| compound | space group | theory | result |
|---|---|---|---|
| KCoMoCl$_6$ | C2 | r2SCAN+U+rVV10 | per-atom electron population of the occupied K(3p) states 6.0; centre of gravity of the occupied K 3p states with respect to the top of the valence band -11.95 eV; per-atom electron population of the occupied Co(3d) states 7.2; centre of gravity of the occupied Co 3d states with respect to the top of the valence band -3.22 eV; per-atom electron population of the occupied Mo(4d) states 4.5; centre of gravity of the occupied Mo 4d states with respect to the top of the valence band -2.58 eV |
| AgTeO$_4$ | C2/c | r2SCAN meta-GGA | VB1–VB2 splitting in the spin channel of the VBM 0.01 eV |
| La$_3$Rh$_2$Ir$_7$ | R$\bar{3}$m | r2SCAN meta-GGA | ⟨q$_{Bader}$⟩(La) 1.57 e; ⟨q$_{Bader}$⟩(Rh) -0.19 e; ⟨q$_{Bader}$⟩(Ir) -0.62 e |
| Y$_2$CoAu | P4/mmm | r2SCAN meta-GGA | unscreened plasma energy of the conduction electrons 4.07 eV; smallest eigenvalue of the unscreened plasma frequency tensor 2.27 eV; lowest bulk plasmon energy 12.05 eV; total solar absorptance of an opaque surface 46 %; daylight transmittance of a 10 nm film 35 %; width of the energy range where the principal components of Re ε differ in sign 0.00 eV |
| zeta-V$_2$O$_5$ | - | r2SCAN meta-GGA | electron band mass 2.10 mₑ |
| SnTaV$_3$O$_{12}$ | R3c | r2SCAN meta-GGA | per-atom electron population of the occupied Sn(5s) states 0.5; centre of gravity of the occupied Sn 5s states with respect to the top of the valence band -6.54 eV; per-atom electron population of the occupied Sn(5p) states 0.8; centre of gravity of the occupied Sn 5p states with respect to the top of the valence band -4.20 eV; per-atom electron population of the occupied Ta(5d) states 2.2; centre of gravity of the occupied Ta 5d states with respect to the top of the valence band -3.68 eV |
| MgAu$_6$Al$_5$ | Cmmm | r2SCAN meta-GGA | PDOS(E$_F$) of gold 5d orbitals per eV per atom of Au 0.063; PDOS(E$_F$) of aluminum 3p orbitals per eV per atom of Al 0.20 |
| NaBa$_4$Mn$_2$O$_9$ | P321 | r2SCAN+U | average Bader volume of Na 8.2 Å^3; average Bader volume of Ba 23.2 Å^3; average Bader volume of Mn 6.6 Å^3; average Bader volume of O 13.9 Å^3 |